Calculated properties

Q: What does r²SCAN+rVV10 give for monoclinic C$_{10}$H$_8$Br$_2$CuI$_2$N$_2$ in C2/c?
A: The electron occupation of the 2p subshell per carbon atom is 2.8, the carbon 2p band centre (filled states only, valence band top at zero) is -5.62 eV, the electron occupation of the 5p subshell per iodine atom is 4.9, the iodine 5p band centre (filled states only, valence band top at zero) is -2.20 eV, the electron occupation of the 4p subshell per bromine atom is 5.6 and the bromine 4p band centre (filled states only, valence band top at zero) is -1.56 eV.

Task: estimate the r²SCAN result for monoclinic IrO$_6$PuRb in C2/m.
Answer: minimum Ir–O interatomic distance 1.88 Å, minimum Pu–O interatomic distance 1.97 Å and minimum Rb–O interatomic distance 3.15 Å